Calculated properties

When O on Se's site next to Ta on W's site in 2H-WSe2 [P63/mmc] (2H polytype, at the measured lattice, charge -1, Cs symmetry) is calculated with DFT-PBEsol, the ⟨d(O–W)⟩ over 2 W neighbors of the defect O is 2.064 Å.